Simulation summary

| Crystal | System | Theory | Remark | Minimum energy thermochemically required for the reaction at 0 K [eV] |
|---|---|---|---|---|
| the gas-phase dissociative ionization e⁻ + SO(OH)2 → S(OH)2⁺ + O + 2 e⁻ | parent molecule: sulfurous acid | CCSD(T)//ωB97X-D3(BJ) | not checked against measurements | 13.77 |